DFT results

a-In–Ga–Zn–O with cation ratio In:Ga:Zn = 5:1:6, Zn atom (bonded to 4 O; to 5 O without the defect; 3.46 Å from the defect) at interstitial H (charge -1; as a hydroxyl; nearest metals In at 2.6 Å, In at 2.7 Å, In at 2.7 Å, Zn at 2.8 Å and Ga at 2.9 Å)
functional: DFT (r2SCAN)
remark: not checked against measurements; a learned potential made the glass; metals trap two of the electrons, and in HSE06 such forms are almost never as stable as charge +1; includes a lasting rearrangement of the glass; without the cell's charged background, about 0.2 eV higher per unit of positive charge; with the core hole its sign may differ
initial-state Zn 1s core-level binding energy shift relative to the Zn average in the defect-free film: 0.01 eV
ΔEB(Zn 1s, initial state) with respect to the same site in the defect-free cell: -0.07 eV

trimethylsilyl-passivated SiO₂ (101) surface (α-cristobalite model) with 2.4 ≡Si-O-SiMe3 and 2.4 OH per nm², etch step (*O)Si(CH3)3 + FNO(g) → (*O)SiF(CH3)2 + CH3(NO)(g) (FNO replacing CH3), surface unit cell of 1.63 nm²
functional: ωB97M-V//r2SCAN+rVV10 with a CCSD(T) cluster correction
remark: not checked against measurements
reactant adsorption energy before reaction (negative means binding): -0.13 eV
ΔE (separated reactants → separated products): -2.18 eV

thermal ALD of RuSi on Ru/Si-terminated CsCl-type RuSi(110) from Ru(C6H6)(chd), then Si3H8, doses: 10 Pa for 2 s then 100 Pa for 10 s, with 5 s purges, chd: 1,3-cyclohexadiene
functional: a mean-field microkinetic model on RPBE//rev-vdW-DF2 (worse than guessing on published processes)
remark: this model missed its lab check; growth from the precursor alone may be false; the model has no sink for the precursor's carbon, so any that stays limits growth; no growth of RuSi; that may be false, as this functional puts deposition too far uphill
net growth per cycle (GPC) of Ru at 100 °C: 0.00 atoms/nm²
net growth per cycle (GPC) of Si at 100 °C: 0.00 atoms/nm²
net growth per cycle (GPC) of Ru at 200 °C: 0.00 atoms/nm²
net growth per cycle (GPC) of Si at 200 °C: 0.00 atoms/nm²
net growth per cycle (GPC) of Ru at 300 °C: 0.00 atoms/nm²
net growth per cycle (GPC) of Si at 300 °C: 0.00 atoms/nm²

gas-phase reaction RuO4 + Si(NH2)(OSiH3)3 → RuO3(NHSi(OSiH3)3)(OH), second reactant: a molecular model of an amino group on oxide; surface modeled: silicon oxynitride
functional: transition-state theory with Eckart tunneling on ωB97M-V//ωB97X-D3(BJ)
remark: not checked against measurements; spin-contaminated; part of the path wasn't followed, so the barrier may be higher
log10 of the bimolecular rate constant in cm³/(molecule·s) at 100 °C (high-pressure limit): -33.6
log10 of the bimolecular rate constant in cm³/(molecule·s) at 200 °C (high-pressure limit): -29.8
log10 of the bimolecular rate constant in cm³/(molecule·s) at 300 °C (high-pressure limit): -27.3
log10 of the bimolecular rate constant in cm³/(molecule·s) at 400 °C (high-pressure limit): -25.5

pristine Cu(111), reaction [C4H9S]* + Hf(NO3)4 → NO3* + [C4H9S]Hf(NO3)3 at a full inhibitor layer of butanethiol (bound by BuSH → C4H9S* + ½ H2; 6.1 per nm²), 10 Pa gas pressure, 1.48 nm² cell
functional: transition-state theory on optB88-vdW//r2SCAN+rVV10
remark: not checked against measurements; a surface atom is drawn up, over an unknown barrier; an inhibitor lifts off the surface, over an unknown barrier; from a constrained structure, not a true saddle; includes a rearrangement of the surface; the final products' energy is unknown; the top may be a constrained point on the way into the layer; with estimated vibrations
lg(r_net / s⁻¹) per site, competing pathways excluded, T = 150 °C: -20.7
lg(r_net / s⁻¹) per site, competing pathways excluded, T = 250 °C: -16.9
lg(r_net / s⁻¹) per site, competing pathways excluded, T = 350 °C: -14.3

CaCu5-type SrCu₅, no grain boundaries, completely diffuse surface scattering, orientation average
functional: PBEsol + a Boltzmann size-effect model
remark: not checked against measurements; its bulk resistivity comes from a calculation that missed its lab check
295 K resistivity of a square nanowire, 5 nm × 5 nm cross-section: 34.5 μΩ cm
295 K resistivity of a square nanowire, 10 nm × 10 nm cross-section: 22.8 μΩ cm
295 K resistivity of a square nanowire, 20 nm × 20 nm cross-section: 16.8 μΩ cm
295 K resistivity of a square nanowire, 50 nm × 50 nm cross-section: 13.3 μΩ cm

TiN(111) with a complete O monolayer at the would-be N positions and 1/3 ML of H bound to O, C atom (in C5H9N2, which has no bond to the surface; bonded to H, C and N; one of 2 alike) of reacted 1,3-dimethylimidazol-2-ylidene (turned into C5H9N2 (with H from the slab, with no bond to the surface)), adsorbed at an areal density of 1.08/nm²
functional: r2SCAN+rVV10
remark: an idealized termination; other products may be lower
carbon–hydrogen bond length: 1.08 angstrom
interatomic distance between bonded C atoms: 1.36 angstrom
carbon–nitrogen bond length: 1.37 angstrom
height relative to the topmost heavy atom of the surface before adsorption: 2.6 angstrom

an O vacancy with added H and F near the interface of amorphous HfO2 on amorphous InGaZn4O7, 0.6 Å into the amorphous InGaZn4O7 from interface 1
functional: HISS
remark: one site in one model; a metastable level in HSE06; the same calculation in HSE06 missed its lab check
Fermi level above the amorphous InGaZn₄O₇ VBM at which charge states +1 and 0 have equal formation energy: 1.20 eV

initially bare bixbyite In2O3(111), after replacing 3.4 O per nm² by S, reaction O(surface) + H2S(g) → S(surface) + H2O(g), surface unit cell of 1.78 nm²
functional: r2SCAN+rVV10
remark: not checked against measurements
mean ΔE_rxn from zero up to this coverage: -1.19 eV
incremental reaction energy, averaged from 1.7 per nm² up to this coverage: -1.08 eV

aqueous half-reaction [CeF5(H2O)2]⁻ + e⁻ ⇌ [CeF5]²⁻ + 2 H2O
functional: r2SCAN-D4/SMD//B3LYP-D4 with no outer waters and a literature proton hydration energy
remark: the same calculation in ωB97M-V/SMD missed its lab check; the method's mean absolute error on like measurements is 0.26 V; Ce's f orbital was held fixed, which can move it by several kJ/mol
standard reduction potential vs. SHE: -0.82 V

reaction TiCl₄(OH₂)(g) + e⁻ → TiCl₃(OH₂)⁺(g) + Cl(g) + 2e⁻
functional: ωB97M-V//ωB97X-D3(BJ)
remark: not checked against measurements
thermochemical threshold at 0 K: 10.82 eV

coherent Ta/ZrN(100) film-substrate system, with Ta strained to the bare substrate
functional: RPBE
remark: the same calculation in r2SCAN+rVV10 missed its lab check on wetting
energy per atom to add ML 1, referenced to strain-free bulk metal (negative if wetting): 1.43 eV
formation energy per atom of monolayer 2 relative to the unstrained bulk metal: -0.34 eV
formation energy per atom of monolayer 3 relative to the unstrained bulk metal: -0.24 eV
formation energy of the first monolayer per unit area, from the bulk metal and the bare substrate: 2.19 J m-2
average energy per atom to desorb the whole first monolayer as free atoms: 6.05 eV

ZnO, Nᵢ, spin state with total moment 2 μB for defect charge +1 and 1 μB for defect charge 0
functional: HISS
remark: this method missed its lab check
(+/0) CTL above the VBM: 2.45 eV
(+/0) CTL below the CBM: 1.01 eV

a-In–Ga–Zn–O with cation ratio In:Ga:Zn = 1:2:1, O atom (bonded to 1 In, 1 Ga and 1 Zn; 2.21 Å from the defect) at an O vacancy (charge +2; the missing O was bonded to 1 In and 2 Ga; nearest metals Ga at 2.0 Å, In at 2.4 Å, Ga at 2.6 Å, Zn at 2.6 Å and In at 3.2 Å)
functional: DFT (r2SCAN)
remark: such values missed their lab check; a learned potential made the glass; includes a lasting rearrangement of the glass
¹⁷O C_Q: 6.13 MHz
quadrupole asymmetry parameter η: 0.13

GaSb (space group F-43m), antiphase boundary on (110), under 2% compressive biaxial strain in the plane
functional: HSE06 on r2SCAN geometries
remark: not checked against measurements
fault energy per unit area: 228 mJ/m²

underdense amorphous InGaZnO₄ of density 5.53 g/cm³, Zn atom (bonded to 4 O; 2.40 Å from the defect) at interstitial H (charge -1; as a hydroxyl; nearest metals Zn at 2.4 Å, Zn at 2.5 Å, Zn at 2.6 Å, In at 3.3 Å and Ga at 3.4 Å)
functional: HSE06 on r2SCAN geometries
remark: such values missed their lab check; a learned potential made the glass; it may ionize in a larger cell; metals trap two of the electrons, and in HSE06 such forms are almost never as stable as charge +1; includes a lasting rearrangement of the glass; the sign means little, as η is near 1
⁶⁷Zn NQCC (C_Q): -14.4 MHz